First-principles data

compound; symmetry; case; method; remark; surface energy γ [J m⁻²]
thallium magnesium telluride (Tl2MgTe2); R-3m; (0001) surface; r2SCAN+rVV10; -; 0.2
Sc3B3N; P-3m1; (0001) surface; PBEsol; -; 1.2
calcium hafnium boride (CaHf3B8); P6/mmm; (0001) surface; r2SCAN; -; 1.8
LiPd3H4; Cccm; (011) surface; r2SCAN; -; 0.9
AgGaGe2P4; I-42m; (102) surface; r2SCAN; -; 0.7
barium lanthanum oxide (BaLa2O4); Fd-3m; (100) surface; r2SCAN; -; 0.8
MgPo; P63/mmc; (11-28) surface; r2SCAN+rVV10; -; 0.5
Pd2AgZn intermetallic; P4/mmm; (110) surface; r2SCAN; -; 1.4
Tl2ZnSiTe4; I-42m; (100) surface; r2SCAN+rVV10; -; 0.3
BaPd intermetallic; P6_3/mmc; (20-21) surface; r2SCAN; -; 0.7
Ag2CuTaS4; P-42m; (101) surface; r2SCAN; -; 0.5
RbB2AsO6; I-42d; (001) surface; r2SCAN; -; 0.2
Zn2Te7O16; C2; (001) surface; r2SCAN; perhaps lowered by a distortion; 0.3
lead thorium oxide (PbTh2O2); P-3m1; (01-12) surface; r2SCAN; -; 0.8
vanadium aluminium carbide MAX phase; -; (20-21) surface; r2SCAN; -; 2.4
indium gallium selenide (InGaSe3); Cm; (010) surface; r2SCAN+rVV10; -; 0.5
FeAl3 (iron trialuminide); P4_2/mnm; (111) surface, non-spin-polarized; r2SCAN; may be polar; 1.9
KBiO3 (potassium bismuthate); R-3c; (01-12) surface; r2SCAN; -; 0.8
Zn2GaO2N; R3m; (10-11) surface; r2SCAN; may be polar; 1.5
AgZn3 intermetallic; Pm-3m; (111) surface; r2SCAN; -; 0.6
TaW2Si6; C222; (201) surface; r2SCAN; -; 2.0
bismuth platinum gold oxide (Bi2PtAuO7); Imma; (001) surface; r2SCAN; -; 0.6
Co2Fe4TeSe5; Pmm2; (012) surface; r2SCAN; -; 0.2
FeAsP; Pmn21; (100) surface, no spin; r2SCAN; -; 1.7
indium zirconium fluoride (InZrF5); Cmce; (221) surface; r2SCAN; -; 0.3
Ir2Pt6BeSi3; Cmmm; (001) surface; r2SCAN; -; 2.1
potassium sodium zinc arsenide (KNaZn2As2); P-3m1; (11-24) surface; r2SCAN+rVV10; -; 0.7
NaGdTaNbO7; Imma; (101) surface; r2SCAN; -; 1.3
FeTiTe; F-43m; (110) surface, no spin; r2SCAN+rVV10; -; 1.9
HfIrSn intermetallic; P-62m; (20-21) surface; r2SCAN; -; 1.5
MgInAlSnSb4; I-4; (102) surface; r2SCAN; -; 0.5
TiW3; Immm; (110) surface; r2SCAN; -; 3.4